Calculated properties

We ran RPBE//rev-vdW-DF2 on the reaction SiCl2CH3* → SiClCH3* + Cl* on Si-terminated TiSi(210) (axes b < c < a) (remark: not checked against measurements) and found that its reaction energy for separately adsorbed reactants and products is -0.11 eV.

We ran HSE06 + one-dimensional multiphonon theory on a vacancy on the O sublattice (V_O) in β-Ga₂O₃ (at the O site with 3 Ga neighbors (average distance 1.87 Å), spin moment 1 μB in the +1 charge state and 0 μB in the 0 charge state, with the +1 charge state in a metastable structure) (remark: one charge is never the lowest (negative U); the host also self-traps holes; such values missed their lab check badly, and real capture can be far faster) and found that its hole capture cross-section σp at 300 K via direct multiphonon emission, defect charge q = 0 before capture is 9e-17 cm², its hole capture cross-section σp at 150 K via direct multiphonon emission, defect charge q = 0 before capture is 5.7e-17 cm², its hole capture cross-section σp at 450 K via direct multiphonon emission, defect charge q = 0 before capture is 1.5e-16 cm², its direct multiphonon hole capture coefficient at 300 K for the defect in charge state 0 is 5.4e-10 cm³/s and its local Arrhenius activation energy of the cross-section for capturing a hole at charge 0, near 300 K is 0.03 eV.

When an isolated neutral Sb–Hf atom pair (lowest state identified, spin-unrestricted SCF) is calculated with scalar-relativistic r2SCAN, the number of unpaired electrons (nα − nβ) at r = 2 Å is 1, the number of unpaired electrons (nα − nβ) at r = 2.2 Å is 1 and the number of unpaired electrons (nα − nβ) at r = 2.4 Å is 1.

When scandium-doped wurtzite AlN (25% of cation sites) ((0001) film, biaxial strain ε = +1%, one quasi-random cation arrangement in an Al₃₆Sc₁₂N₄₈ cell) is calculated with DFT-r2SCAN (remark: the same calculation in r2SCAN+rVV10 missed its lab check), the εxx^∞ (x ⊥ c) is 4.79 and the ε∞ (E ∥ c) is 5.02.

We ran DFT-r2SCAN on Mo (Im-3m, #229) (pure shear stress on the (112) plane in the [-1-11] direction) and found that its minimum phonon frequency over q-points commensurate with a small supercell at a shear strain of 17.5% (excluding acoustic modes at Γ, imaginary given as negative) is 2.36 THz.

We ran r2SCAN ΔSCF on r2SCAN+rVV10 geometries on a surface O atom (bonded to 2 Al, and to C of the adsorbate; 1.9 Å below the adsorbate-free surface's top heavy atom) beside intact adsorbed CF2 on amorphous Al2O3 with 7.2 OH per nm² (coverage 0.90 per nm²) (remark: its lab check passed, but had no case like this; one small patch, and a learned potential made the glass; the surface is metastable, as it has a lower form; at best metastable, as a reacted form is lower; a bond of the surface opens) and found that its O 1s XPS peak position on a binding-energy scale zeroed at the adsorbate-free surface's vacuum level and calibrated with one measured line is 537.28 eV, its binding energy offset of the oxygen 1s photoemission peak from the substrate's own peak is 1.25 eV, its initial-state component of the O 1s binding energy shift with respect to the substrate line is 0.76 eV and its final-state relaxation term in BE(O 1s) − BE(substrate O 1s) is 0.49 eV.

When H2 adsorbed on TiN(111), with a full layer of O in the places of the next N, and H on one O in three, carrying the product of O-H* + RuO4 → O* and (RuO4·H)* (0.93 nm² periodic slab, gas held at 10 Pa) is calculated with transition-state theory on optB88-vdW//r2SCAN+rVV10 (remark: not checked against measurements; a structure isn't fully relaxed; includes a rearrangement of the surface; the adsorbed molecule has a nearly broken bond; the reference surface relaxed to a lower form), the log₁₀ of the equilibrium fractional surface coverage of the undissociated molecule at 250 °C, reactions excluded is -2.3.

When a C-for-O substitution (C_O) in m-HfO₂ (charge -1, spin 1/2, on the O site with 4 Hf at a mean 2.20 Å, about C1 symmetry, nucleus: Hf with 6 O at 2.08 to 2.24 Å and 1 C at 2.20 Å, 2.2 Å from the atom with the most spin) is calculated with DD-PBE0 on HSE06 geometries (remark: this charge is never the stable one; the isotropic part lacks core polarization), the isotropic hyperfine coupling constant of ¹⁷⁷Hf is -18.9 MHz and the ¹⁷⁷Hf anisotropic hyperfine parameter b (A∥ = a + 2b) is -0.75 MHz.

We ran DFT-PBEsol on substitutional Cu on the Al sublattice at the Σ9 (221)/[1-10] STGB in CsCl-type NiAl (area per solute atom of 0.74 nm²) (remark: not checked against measurements; the cut leaves faces that lie above the crystal's plain ones) and found that its ΔW_sep per solute atom (Rice-Wang), solute at the most stable site of either fracture surface, negative for embrittlement is 0.00 eV.

When a Ga atom (neighbours O at 1.89, 1.90, 1.98 and 2.08 Å; H at 1.69 Å; nearest metal Ga at 3.09 Å; 1.69 Å from the defect) at an O vacancy holding two H (charge +2; as one H on metal and a hydroxyl; the missing O was bonded to 1 In and 2 Ga; nearest metals Ga at 1.9 Å, Ga at 2.1 Å, In at 2.3 Å, Zn at 2.9 Å and Zn at 3.1 Å) in amorphous InGaZnO₄ (a-InGaZnO₄) is calculated with HSE06 ΔSCF on r2SCAN geometries (remark: not checked against measurements; a learned potential made the glass; includes a lasting rearrangement of the glass; without the cell's charged background, about 0.2 eV higher per unit of positive charge), the Ga 2p XPS binding energy shift vs. the mean over Ga atoms in the defect-free film is 0.38 eV.

When the gas-phase dissociative electron attachment e⁻ + Ni(CO)3(CNMe) → Ni(CO)3⁻ + CNMe (CNMe: methyl isocyanide) is calculated with B2GP-PLYP-D3(BJ)//ωB97X-D3(BJ) (remark: not checked against measurements; the double hybrid and the other functionals disagree; spin-contaminated), the minimum energy thermochemically required for the reaction at 0 K is 0.99 eV.

When chlorine adatom on bromine-terminated silicon (100)-(2×1) with one bromine atom on each dimer atom (surface coverage 0.85 /nm²) is calculated with r2SCAN+rVV10, the sum of the net atomic Bader charges over the adsorbate is -0.75 e, the adsorbate-induced shift of the vacuum level is 0.11 eV and the absolute value of the Hirshfeld magnetic moment on the adsorbate is 0.06 μB.